Q: What does PBEsol give for InGaAlP3 (P3m1, no. 156)?
A: The reciprocal of the direction-averaged inverse hole effective mass is 0.236 m_e, the G_Hill is 41.98 GPa, the E_Hill is 106.8 GPa, the C11 is 140.2 GPa and the C12 is 49.19 GPa.

Q: What does PBE give for Zn3InAlO6 (R3m, no. 160) (+0.75% uniaxial strain along [11-20])?
A: The reciprocal of the direction-averaged inverse hole effective mass is 1.066 m_e, the E_strained − E_unstrained is 0.276 meV/atom and the tension-positive uniaxial stress is 1.082 GPa.

Q: What does PBE give for Hf3Si3N8 (R3, no. 146)?
A: The reciprocal of the direction-averaged inverse hole effective mass is 1.474 m_e.

Task: estimate the PBEsol result for RbCuH2O2 (C2) (remark: doubtful).
Answer: reciprocal of the direction-averaged inverse hole effective mass 7.357 m_e

Task: estimate the LDA result for GeBi2Sb2S7 (P-3m1).
Answer: reciprocal of the direction-averaged inverse hole effective mass 0.386 m_e

Task: estimate the PBEsol result for Li2HOCl (Pnma, no. 62) (+1.2% biaxial strain in the (001) plane) (remark: doubtful).
Answer: reciprocal of the direction-averaged inverse hole effective mass 4.842 m_e

Task: estimate the PBE+SOC result for a two-dimensional crystal of SbNbC2 (+2.4% uniaxial strain in its plane, at right angles to a shortest lattice vector, other dimensions held).
Answer: reciprocal of the direction-averaged inverse hole effective mass 0.700 m_e

Task: estimate the PBE result for InScSi2O7 (C2).
Answer: reciprocal of the direction-averaged inverse hole effective mass 2.485 m_e

Task: estimate the LDA result for In2Hf2O7 (C2/m, no. 12) (on the lattice of In2Ge2O7) (remark: doubtful).
Answer: reciprocal of the direction-averaged inverse hole effective mass 1.481 m_e

Q: What does r2SCAN+rVV10 give for SCl (Aea2, no. 41) (remark: doubtful)?
A: The reciprocal of the direction-averaged inverse hole effective mass is 3.805 m_e.

Task: estimate the PBEsol result for Mg3CdHgSSe4 (Pm, no. 6) (+2.4% biaxial strain in the (001) plane).
Answer: reciprocal of the direction-averaged inverse hole effective mass 0.238 m_e, E_strained − E_unstrained 7.790 meV/atom and mean biaxial stress (tension positive) 1.995 GPa

Task: estimate the r2SCAN result for Sc2AlN3 (C2/m, no. 12).
Answer: reciprocal of the direction-averaged inverse hole effective mass 0.434 m_e

Task: estimate the PBEsol result for TaNb2AsO10 (P-4, no. 81) (on the lattice of TaNb2VO10) (remark: doubtful).
Answer: reciprocal of the direction-averaged inverse hole effective mass 2.721 m_e

Q: What does PBE give for LaLuAl2O6 (P-3m1, no. 164) (+2.25% biaxial strain in the (11-20) plane, other dimensions held)?
A: The reciprocal of the direction-averaged inverse hole effective mass is 1.886 m_e, the E_strained − E_unstrained is 13.58 meV/atom and the mean biaxial stress (tension positive) is 7.480 GPa.

Q: What does PBE+D3(BJ) give for SnSSe (C2/m, no. 12) (+1% uniaxial strain along [010]) (remark: doubtful)?
A: The reciprocal of the direction-averaged inverse hole effective mass is 0.739 m_e.

Q: What does optB88-vdW give for Sr2HfSnO6 (C2/m, no. 12) (at 3 GPa) (remark: doubtful)?
A: The reciprocal of the direction-averaged inverse hole effective mass is 2.207 m_e.

Task: estimate the PBEsol result for CaAl2ZrO6 (P4/mmm).
Answer: reciprocal of the direction-averaged inverse hole effective mass 0.761 m_e

Q: What does rSCAN give for W3MoSe8 (P-6m2, no. 187) (on the lattice of W3MoS8)?
A: The reciprocal of the direction-averaged inverse hole effective mass is 0.827 m_e.

Task: estimate the LDA result for GeTaNbO6 (P42nm).
Answer: reciprocal of the direction-averaged inverse hole effective mass 1.003 m_e

Q: What does PBEsol give for LiBiTi2O6 (R3, no. 146) (+1% biaxial strain in the (0001) plane)?
A: The reciprocal of the direction-averaged inverse hole effective mass is 2.020 m_e, the E_strained − E_unstrained is 1.902 meV/atom and the mean biaxial stress (tension positive) is 2.685 GPa.

Q: What does optB86b-vdW give for LaYAl2O6 (I-42m, no. 121) (remark: doubtful)?
A: The reciprocal of the direction-averaged inverse hole effective mass is 1.101 m_e.

Task: estimate the LDA result for a two-dimensional crystal of GaSe (+0.5% uniaxial strain along a shortest lattice vector) (remark: doubtful).
Answer: reciprocal of the direction-averaged inverse hole effective mass 3.053 m_e

Q: What does GFN1-xTB (tight binding) give for Ge3Si13 (Pm, no. 6) (+0.75% biaxial strain in the (001) plane)?
A: The reciprocal of the direction-averaged inverse hole effective mass is 0.288 m_e.

Task: estimate the PBE result for KTa3O8 (Pmmn, no. 59) (remark: doubtful).
Answer: reciprocal of the direction-averaged inverse hole effective mass 5.855 m_e

Q: What does PBEsol give for YSc4In3N8 (Pm, no. 6) (+1% biaxial strain in the (001) plane)?
A: The reciprocal of the direction-averaged inverse hole effective mass is 0.631 m_e, the E_strained − E_unstrained is 2.943 meV/atom and the mean biaxial stress (tension positive) is 4.043 GPa.

Q: What does r2SCAN give for SrPbSi2O6 (P4/mmm, no. 123)?
A: The reciprocal of the direction-averaged inverse hole effective mass is 0.694 m_e.

Q: What does vdW-DF-cx give for Li7NbO6 (R3, no. 146)?
A: The reciprocal of the direction-averaged inverse hole effective mass is 1.237 m_e.

Q: What does SCAN give for GaIn2BN4 (P3m1)?
A: The reciprocal of the direction-averaged inverse hole effective mass is 0.332 m_e.

Task: estimate the PBEsol result for PbCdSSe (P3m1, no. 156).
Answer: reciprocal of the direction-averaged inverse hole effective mass 0.658 m_e

Task: estimate the LDA result for SnO2 (P6222) (remark: doubtful).
Answer: reciprocal of the direction-averaged inverse hole effective mass 6.095 m_e

Task: estimate the r2SCAN result for BaSrHf2O6 (P4/mmm, no. 123) (remark: doubtful).
Answer: reciprocal of the direction-averaged inverse hole effective mass 1.258 m_e

Q: What does r2SCAN give for Cd3SSe2 (R3, no. 146) (+3% biaxial strain in the (0001) plane)?
A: The reciprocal of the direction-averaged inverse hole effective mass is 0.294 m_e, the E_strained − E_unstrained is 12.05 meV/atom and the mean biaxial stress (tension positive) is 2.417 GPa.